DFT results

Task: estimate the r²SCAN result for amorphous 49.4SiO<sub>2</sub>·15.4Al<sub>2</sub>O<sub>3</sub>·27.2GeO<sub>2</sub>·8B<sub>2</sub>O<sub>3</sub> (remark: a learned potential made the glass).
Answer: static relative permittivity ε<sub>r</sub> 5.063

Task: estimate the r²SCAN result for Co<sub>65</sub>Hf<sub>14</sub>Cr<sub>6</sub>B<sub>15</sub> glass (remark: a learned potential made the glass; this method failed its lab check).
Answer: vibrational thermal conductivity κ<sub>vib</sub> (300 K) 0.66 W/mK

Q: What does r²SCAN give for amorphous Ti37Zr27B20Si16 (remark: a learned potential made the glass)?
A: The specific heat capacity in the harmonic approximation at 100 K is 0.227 J g⁻¹ K⁻¹, the specific heat capacity in the harmonic approximation at 150 K is 0.318 J g⁻¹ K⁻¹, the specific heat capacity in the harmonic approximation at 200 K is 0.375 J g⁻¹ K⁻¹, the specific heat capacity in the harmonic approximation at 250 K is 0.411 J g⁻¹ K⁻¹, the specific heat capacity in the harmonic approximation at 300 K is 0.435 J g⁻¹ K⁻¹ and the specific heat capacity in the harmonic approximation at 400 K is 0.463 J g⁻¹ K⁻¹.

Q: What does r2SCAN+rVV10 give for amorphous 74.2SiO<sub>2</sub>·15.7P<sub>2</sub>O<sub>5</sub>·10.1Al<sub>2</sub>O<sub>3</sub> (remark: a learned potential made the glass; this method failed its lab check; its conductivities tend to be low)?
A: The Allen–Feldman κ at 100 K is 0.427 W/mK, the Allen–Feldman κ at 150 K is 0.584 W/mK, the Allen–Feldman κ at 200 K is 0.694 W/mK, the Allen–Feldman κ at 250 K is 0.774 W/mK, the Allen–Feldman κ at 400 K is 0.919 W/mK and the Allen–Feldman κ at 500 K is 0.974 W/mK.